elementary step MoO2Cl2* → MoO2Cl* + Cl* on the Si termination of tetragonal MoSi2(112) at 12.1 nm⁻² O precoverage, surface cell area 1.24 nm² by harmonic transition-state theory on r²SCAN+rVV10//rev-vdW-DF2 (remark: the same calculation in rev-vdW-DF2 missed its lab check on clean surfaces' barriers; the layer has a lower arrangement that the search missed; the saddle has no imaginary mode on a rigid slab; the surface itself rearranges; the layer rearranges into a higher form than its reference, and a lower one may exist; may include a further rebuilding of the surface; DFT didn't follow the whole path) => log10 of the reactive uptake coefficient at 300 °C, excluding site blocking by the layer -9.6
clean GaAs(001)-c(4×4)β surface, reaction Ga(CH3)3(g) → Ga(CH3)2* + CH3* (dissociative adsorption) at the two atoms of one dimer (bare As and bare As), the block's central dimer, A_cell = 1.28 nm² by HSE06-D3(BJ)//r²SCAN+rVV10 (remark: not checked against measurements) => binding energy before reaction (negative if bound) -0.74 eV, E_rxn (product vs. separated reactants) -1.38 eV
formation of MoO* and N* from MoON* on the Mo/N-terminated β-Mo2N(001) slab by r²SCAN+rVV10//rev-vdW-DF2 (remark: the same calculation in rev-vdW-DF2 missed its lab check) => barrier height from the adsorbed reactant to the transition state 1.09 eV
SiH4/Ru(10-10), clean surface, coverage 1.09 per nm², reacted: split into SiH (on Ru) and 3 × H (on Ru), 3 Si-H bonds opened by r²SCAN+rVV10 => adsorbate Bader charge (all original atoms) -0.41 e, change in surface work function due to the adsorbate 0.04 eV
bare Mo(110), reaction MoCp2H2 → C10H11Mo* + H* (by C-H scission; MoCp2H2 = bis(cyclopentadienyl)dihydridomolybdenum) at a full inhibitor layer of aniline (bound by aniline → C6H6N* + ½ H2; 2.6 per nm²), 1.54 nm² cell, gas at 10 Pa by transition-state theory on optB88-vdW//r²SCAN+rVV10 (remark: not checked against measurements; an upper limit; from a constrained structure, not a true saddle; the final products' energy is unknown; the true top may be higher; with estimated vibrations) => common logarithm of the net per-site reaction rate in s⁻¹ at 150 °C, competition from other reactions ignored -16.9, common logarithm of the net per-site reaction rate in s⁻¹ at 250 °C, competition from other reactions ignored -13.9, common logarithm of the net per-site reaction rate in s⁻¹ at 350 °C, competition from other reactions ignored -11.8
Br atom transfer from adsorbed SiBrCl to the Si-terminated (112) surface of tetragonal WSi2, leaving SiCl* by r²SCAN+rVV10//rev-vdW-DF2 (remark: the same calculation in rev-vdW-DF2 missed its lab check) => barrier height from the adsorbed reactant to the transition state 0.21 eV
monoclinic hafnium(IV) oxide, interstitial Mo atom (Mo_i), net spin moment: 0 μB for charge +6, 1 μB for charge +5 by DD-r²SCAN (remark: an unsure charge correction; such values missed their lab check) => vertical luminescence energy for conduction-band electron capture, initial defect charge +6 5.02 eV
SF6/AlN(10-10), clean surface, molecular adsorbate, areal density 1.08 nm⁻² by r²SCAN+rVV10 (remark: at best metastable, as a reacted form is lower in r2SCAN+rVV10) => energy cost of deforming the surface to its adsorbed geometry 0.02 eV, adsorbate distortion energy 0.09 eV, interaction energy of the deformed adsorbate and surface -0.53 eV, nonlocal dispersion contribution to the adsorption energy -0.25 eV